Calculated properties

With LC-ωPBE-D3(BJ)/SMD//B3LYP-D4 with no outer waters, we obtain for the aqueous conversion of [Sb(OH)(H2O)4]²⁺ (distorted square pyramidal, singlet) to [Sb(OH)(H2O)3]²⁺ (seesaw, singlet) (balanced by liquid water) (remark: not checked against measurements) a standard Gibbs energy change at 25 °C of 4.4 kJ/mol.
With LC-ωPBE-D3(BJ)/SMD//B3LYP-D4 with no outer waters, we obtain for the aqueous conversion of [Hg(NH3)2(H2O)3]²⁺ (trigonal bipyramidal, singlet) to [Hg(NH3)2(H2O)2]²⁺ (seesaw, singlet) (balanced by liquid water) (remark: not checked against measurements) a standard Gibbs energy change at 25 °C of -9.8 kJ/mol.
Calculations on the aqueous conversion of [Zn(C2H5O7P2)(H2O)4]⁻ (octahedral, singlet, ligand bound by 2 phosphoryl O, protonated at alcohol O and phosphoryl O) to [Zn(C2H5O7P2)(H2O)2]⁻ (tetrahedral, singlet, ligand bound by 2 phosphoryl O, protonated at alcohol O and phosphoryl O) (balanced by liquid water; ligand, in any protonation state: 1-hydroxyethane-1,1-diphosphonate) with ωB97M-V/SMD//B3LYP-D4 with no outer waters (remark: not checked against measurements) yield a standard Gibbs energy change at 25 °C of 8.1 kJ/mol.
Calculations on the aqueous conversion of [Mn(NH3)3(OH)(H2O)]⁺ (trigonal bipyramidal, sextet) to [Mn(NH3)3(OH)]⁺ (tetrahedral, sextet) (balanced by liquid water) with ωB97M-V/SMD//B3LYP-D4 with 12 explicit outer waters and a learned potential's vibrations (remark: not checked against measurements; unsure by about 10 kJ/mol) yield a standard Gibbs energy change at 25 °C of 25.0 kJ/mol.
With ωB97M-V/SMD//B3LYP-D4 with no outer waters, we obtain for the aqueous conversion of [Zn(C2H2N3)(H2O)5]⁺ (octahedral, singlet, ligand bound by 1 ring N) to [Zn(C2H3N3)(OH)(H2O)2]⁺ (tetrahedral, singlet, ligand bound by 1 ring N, protonated at ring N) (balanced by liquid water; ligand, in any protonation state: 1,2,4-triazole) (remark: not checked against measurements) a standard Gibbs energy change at 25 °C of 4.6 kJ/mol.
With ωB97M-V/SMD//B3LYP-D4 with 12 explicit outer waters and a learned potential's vibrations, we obtain for the aqueous conversion of [WO2(C2H4O2)2(OH)2] (octahedral, singlet, ligand bound by 2 carboxyl O, protonated at carboxyl O ×2) to [WO(C2H3O2)(C2H4O2)(OH)3] (octahedral, singlet, ligand bound by 2 carboxyl O, protonated at carboxyl O) (balanced by liquid water; ligand, in any protonation state: acetate) (remark: not checked against measurements; unsure by about 10 kJ/mol) a standard Gibbs energy change at 25 °C of 26.0 kJ/mol.
With PBE0-D3(BJ)/SMD//B3LYP-D4 with no outer waters, we obtain for the aqueous conversion of [Cu(C2HO4)(H2O)2] (roughly seesaw, singlet, ligand bound by 2 carboxyl O, protonated at carboxyl O) to [Cu(C2HO4)(H2O)] (T-shaped, singlet, ligand bound by 2 carboxyl O, protonated at carboxyl O) (balanced by liquid water; ligand, in any protonation state: oxalate) (remark: not checked against measurements) a standard Gibbs energy change at 25 °C of -4.5 kJ/mol.
With LC-ωPBE-D3(BJ)/SMD//B3LYP-D4 with no outer waters, we obtain for the aqueous conversion of [Ta(C10H12N2O8)(OH)(H2O)] (square antiprismatic, singlet, ligand bound by 2 amine N and 4 carboxyl O) to [Ta(C10H12N2O8)(OH)] (pentagonal bipyramidal, singlet, ligand bound by 2 amine N and 4 carboxyl O) (balanced by liquid water; ligand, in any protonation state: ethylenediaminetetraacetate) (remark: not checked against measurements) a standard Gibbs energy change at 25 °C of -16.6 kJ/mol.